Simulation summary

According to PBEsol, a neutral C vacancy (V$_{C}$) (3-fold site) in WSiC$_2$ in #160 (28-atom supercell, elemental reference states) has a formation energy E$_f$ of 1.17 eV.

According to SevenNet-0 (machine-learned potential), a neutral Zn vacancy (V$_{Zn}$) (site 1 of 3) in 9R-ZnS (supercell of 24 atoms, under sulfur-rich conditions) has a formation energy E$_f$ of 1.80 eV.

According to PBE, a neutral C vacancy (next to 4 Hf and 2 Ti) in Hf7TiC4N4 in Pmm2 (32-atom cell, from the pure elements) has a formation energy E$_f$ of 1.86 eV.

According to r2SCAN, a neutral S vacancy (V$_{S}$) in Zr$_2$CS MAX phase in #194 (32-atom supercell, elemental reference states) has a formation energy E$_f$ of 4.51 eV.

At the LDA level, a neutral In vacancy in YScInN3 in P3m1 (24-atom cell, from the pure elements) (remark: doubtful: it includes the strain energy of another functional's geometry) shows a formation energy E$_f$ of 5.35 eV.

According to PBE+D3(BJ), a neutral Sb vacancy in CuAu-ordered Ga2SbAs in P-4m2 (32-atom cell, from the pure elements) (remark: doubtful: it includes the strain energy of another functional's geometry) has a formation energy E$_f$ of 2.50 eV.

According to PBE, a neutral Se vacancy (V$_{Se}$) (site 1 of 4) in ordered W$_{0.25}$Mo$_{0.75}$Se$_2$ in #187 (36-atom supercell, elemental reference states) (remark: doubtful: it includes the strain energy of another functional's geometry) has a formation energy E$_f$ of 2.64 eV.

At the vdW-DF-C09 level, a neutral Mg vacancy (V$_{Mg}$) in spinel MgRh$_2$O$_4$ (28-atom supercell, elemental reference states) (remark: doubtful: it includes the strain energy of another functional's geometry) shows a formation energy E$_f$ of 5.08 eV.

According to PBE+D3(BJ), a neutral native S interstitial (S$_{i}$) in ordered SnS$_{1.5}$Se$_{0.5}$ in #156 (referenced to the elemental phases, 24 atoms per supercell, biaxial ε$_∥$ = +1% in (0001)) has a formation energy E$_f$ of 1.22 eV.

According to AM05, a neutral Sn vacancy in MgCu4Sn in F-43m (24-atom cell, from the pure elements) (remark: doubtful: it includes the strain energy of another functional's geometry) has a formation energy E$_f$ of 2.84 eV.

At the PBE level, a neutral In vacancy (V$_{In}$) (next to 1 As and 3 Sb) in ordered InAs$_{0.5}$Sb$_{0.5}$ in #156 (36-atom supercell, elemental reference states) shows a formation energy E$_f$ of 1.96 eV.

At the LDA level, a neutral native Li interstitial (Li$_{i}$) in LiZnPS$_4$ in #82 (35-atom supercell, elemental reference states) shows a formation energy E$_f$ of -0.56 eV.

According to PET-OMAD-S (machine-learned potential), a neutral Sr vacancy (V$_{Sr}$) in SrGe$_2$ in #164 (supercell of 27 atoms, under germanium-rich conditions) has a formation energy E$_f$ of 0.73 eV.

According to LDA, a neutral Se-on-W antisite (Se$_{W}$) (site 1 of 3) in ordered WS$_{0.5}$Se$_{1.5}$ in #187 (36-atom supercell, elemental reference states) (remark: doubtful: it includes the strain energy of another functional's geometry) has a formation energy E$_f$ of 4.91 eV.

According to PBE, a neutral N vacancy (V$_{N}$) in HfTaN$_2$ in #187 (36-atom supercell, elemental reference states) has a formation energy E$_f$ of 2.90 eV.

According to LAK, a neutral S vacancy (V$_{S}$) in WMoS$_2$Se$_2$ in #187 (24-atom supercell, elemental reference states) (remark: doubtful: it includes the strain energy of another functional's geometry) has a formation energy E$_f$ of 3.05 eV.

According to PBE, a neutral Os vacancy (Vac$_{Os}$) in Ta$_2$VOs in #225 (32-atom supercell, elemental reference states) has a formation energy E$_f$ of 4.46 eV.

According to MACE-MPA-0 (machine-learned potential), a neutral S vacancy (V$_{S}$) (site 4 of 4) in PtSSe in #156 (36-atom supercell, elemental reference states) (remark: doubtful: it includes the strain energy of another functional's geometry) has a formation energy E$_f$ of 0.95 eV.

At the PBEsol level, a neutral Co-on-Ru antisite (Co$_{Ru}$) in Ru$_2$CoNiAl$_4$ in #166 (32-atom supercell, elemental reference states) (remark: doubtful: it includes the strain energy of another functional's geometry) shows a formation energy E$_f$ of 0.49 eV.

According to r²SCAN+rVV10, a neutral Ge vacancy (V$_{Ge}$) in ordered Ge$_{0.5}$Si$_{0.5}$O$_2$ in #65 (24-atom supercell, elemental reference states) (remark: doubtful: it includes the strain energy of another functional's geometry) has a formation energy E$_f$ of 11.81 eV.

According to LDA, a neutral Te vacancy (site 5 of 5) in Mo4S2SeTe5 in Pm (24-atom cell, from the pure elements) (remark: doubtful: it includes the strain energy of another functional's geometry) has a formation energy E$_f$ of 3.17 eV.

At the r2SCAN level, a neutral S vacancy in CoSbS in P213 (24-atom cell, from the pure elements) shows a formation energy E$_f$ of 3.25 eV.

At the PBE level, a neutral Cd monovacancy (site 2 of 2) in Cd2SeSO8 in Pm (pure-element reservoirs, 24-atom supercell) shows a formation energy E$_f$ of 5.64 eV.

At the SevenNet-0+D3(BJ) (machine-learned potential) level, a neutral O vacancy (V$_{O}$) (4-fold site) in ordered Hf$_{0.75}$Zr$_{0.25}$O$_2$ in #121 (24-atom supercell, elemental reference states) shows a formation energy E$_f$ of 6.75 eV.

According to MACE-MPA-0+D3(BJ) (machine-learned potential), a neutral Ti vacancy (site 1 of 2) in BaSrTi2O6 in P4mm (30-atom cell, from the pure elements) has a formation energy E$_f$ of 14.15 eV.

According to PBE+D3(BJ), a neutral Mo vacancy in WMoSe4 in P-6m2 (24-atom cell, from the pure elements) has a formation energy E$_f$ of 5.30 eV.

According to PET-OMAD-S (machine-learned potential), a neutral Ta-on-Sn antisite (Ta$_{Sn}$) in ordered Ta$_3$Sn$_{0.5}$Ge$_{0.5}$ in #200 (32-atom supercell, elemental reference states) has a formation energy E$_f$ of 0.07 eV.

According to PET-OMat-S (machine-learned potential), a neutral N vacancy (site 3 of 4) in Ge3N4 in P31c (28-atom cell, Ge-rich) has a formation energy E$_f$ of 2.19 eV.

At the SevenNet-l3i5 (machine-learned potential) level, a neutral S-on-Sn antisite (S$_{Sn}$) in TiSnS$_2$Se$_2$ in #156 (24-atom supercell, elemental reference states) (remark: doubtful: it includes the strain energy of another functional's geometry) shows a formation energy E$_f$ of 2.76 eV.

At the PBE level, a neutral Mo vacancy (V$_{Mo}$) in ordered W$_{0.5}$Mo$_{0.5}$B$_2$ in #160 (24-atom supercell, elemental reference states) (remark: doubtful: it includes the strain energy of another functional's geometry) shows a formation energy E$_f$ of 2.84 eV.

At the PBE level, a neutral Zn vacancy (V$_{Zn}$) in CdZnSeTe in #8 (biaxial ε$_∥$ = +2.25%, (11$\bar{2}$0) plane in the ordered lattice's basis, cell size 32 atoms, μ$_i$ at pure-element values) shows a formation energy E$_f$ of 2.65 eV.

At the r²SCAN+D3(BJ) level, a neutral Hf vacancy in monoclinic HfO2 in P21/c (24-atom cell, Hf-rich) (remark: doubtful: it includes the strain energy of another functional's geometry) shows a formation energy E$_f$ of 17.71 eV.